First-principles data

r2SCAN+rVV10 predicts that benzene adsorbed on amorphous Si3N4 with 4.3 NH2 and 4.3 NH per nm² (coverage 0.86 per nm², intact) (remark: one small patch, and a learned potential made the glass; the surface is metastable, as it has a lower form) has a shortest adsorbate-surface C(ads)···H(surf) contact (non-bonded) of 2.61 Å.